hexagonal Ti(10-11)/trigonal InSiTe3(0001) stack by r2SCAN+rVV10 with HSE06 band edges (remark: this method failed a lab check: a barrier's change between two metals on one substrate) → electron barrier height 0.0433 eV, hole barrier height 0.830 eV
Ni(001)/anatase-type TiO2(101) interface by r2SCAN+rVV10 with HSE06 band edges → electron barrier height 0.219 eV; vs measured: Ni on TiO2 (rutile): Schottky barrier for electrons 1.1 eV (film, 298 K, effective barrier, thermally grown oxide on Ti, current-voltage)